r2SCAN meta-GGA gives H migration by the interstitial mechanism in Cu2O (cuprite, charge -1) (remark: The lowest form's or the saddle's largest moves, in the smaller cell and then in HSE06, add up to over 0.8 Å, so HSE06's value is less sure; this method missed its lab check) an activation energy for 3D migration of 0.22 eV.
r²SCAN with HSE06 band edges predicts that F incorporated on the O sublattice in triclinic Zr3HfO8 (#1) (1a (0.34, 0.36, 0.4)) has a (+/0) charge transition level above the VBM of 4.93 eV and a donor ionization energy (+/0) of 0.61 eV.